{"formula": "Cu₂HgSnSe₄", "sg": "Pmn2₁, #31", "xc": "r²SCAN+rVV10", "absolute value of eQV_zz/h at the mercury nucleus [MHz]": 26.1, "position of the highest-frequency peak in the mercury NQR spectrum [MHz]": 13.5}
{"formula": "Ba₂Ir₂In₃", "sg": "C2/m, #12", "xc": "r2SCAN", "absolute value of eQV_zz/h at the iridium nucleus [MHz]": 499, "position of the highest-frequency peak in the iridium NQR spectrum [MHz]": 269}
{"formula": "Ca₂AuAl₇", "sg": "P4̄m2, #115", "xc": "r2SCAN", "absolute value of eQV_zz/h at the gold nucleus [MHz]": 141, "position of the highest-frequency peak in the gold NQR spectrum [MHz]": 70.6}
{"formula": "ZrMnCo₂Ir₂Al₂", "sg": "P4̄m2, #115", "xc": "r2SCAN", "absolute value of eQV_zz/h at the manganese nucleus [MHz]": 1.94, "position of the highest-frequency peak in the manganese NQR spectrum [MHz]": 0.583, "EFG asymmetry (Co)": 0.15}
{"formula": "BaAu₂Al₃", "sg": "Cmcm, #63", "xc": "r2SCAN", "absolute value of eQV_zz/h at the gold nucleus [MHz]": 81.9, "position of the highest-frequency peak in the gold NQR spectrum [MHz]": 42.0}
{"formula": "HfIrPtZn", "sg": "I4̄m2, #119", "xc": "r2SCAN", "absolute value of eQV_zz/h at the iridium nucleus [MHz]": 159, "position of the highest-frequency peak in the iridium NQR spectrum [MHz]": 79.3, "electric field gradient Vzz at Pt [×10²¹ V/m²]": 13.2, "EFG asymmetry (Pt)": 0.00}
{"formula": "Tl₂PbOsO₆", "sg": "R3̄, #148", "xc": "r2SCAN", "absolute value of eQV_zz/h at the osmium nucleus [MHz]": 31.8, "position of the highest-frequency peak in the osmium NQR spectrum [MHz]": 15.9}
{"formula": "BaSr₂CaAg", "sg": "P4/mmm, #123", "xc": "r2SCAN", "absolute value of eQV_zz/h at the strontium nucleus [MHz]": 56.1, "position of the highest-frequency peak in the strontium NQR spectrum [MHz]": 9.35, "electric field gradient Vzz at Ca [×10²¹ V/m²]": -3.68, "EFG asymmetry (Ca)": 0.00, "absolute value of eQV_zz/h at the calcium nucleus [MHz]": 3.63, "position of the highest-frequency peak in the calcium NQR spectrum [MHz]": 0.778}